{"formula": "a-InGaZnO4 (low density, 4.75 g/cc)", "case": "24 In atoms, sample 6, generated by quenching, no defect introduced", "xc": "r²SCAN", "remark": "such values missed their lab check, which had only other elements; a learned potential made the glass", "mean size of the quadrupole coupling C_Q of ¹¹⁵In (over all) [MHz]": 219, "mean size of the quadrupole coupling C_Q of ¹¹⁵In (over the 3 bonded to 4 O) [MHz]": 213, "mean size of the quadrupole coupling C_Q of ¹¹⁵In (over the 16 bonded to 5 O) [MHz]": 214, "mean size of the quadrupole coupling C_Q of ¹¹⁵In (over the 5 bonded to 6 O) [MHz]": 241}